Task: estimate the r2SCAN+rVV10 result for the reaction SiMe3Cl → C3H8ClSi* + H* (by C-H scission; SiMe3Cl = chlorotrimethylsilane) on bare Cu(111) (0.88 nm² cell).
Answer: dTS(C–H) of the bond cleaved in the reaction 1.70 Å and lower bound on ν_imag of the transition state 1021 cm-1